First-principles data

silicon-XII, biaxially strained by -0.5% in the (0001) plane by SCC-DFTB (tight binding) (remark: without LO-TO splitting) => highest-frequency Γ mode without LO–TO splitting 488 cm⁻¹ [lab value: unstrained Si (Fd-3m): highest zone-centre phonon = 520 cm⁻¹ (Raman scattering)]